formula  symmetry  case  theory  remark  formation energy [eV atom⁻¹]
ScInSe3  P3m1  sheet, 1 layer  DFT (LDA)  doubtful: it includes the strain energy of another functional's geometry  -1.0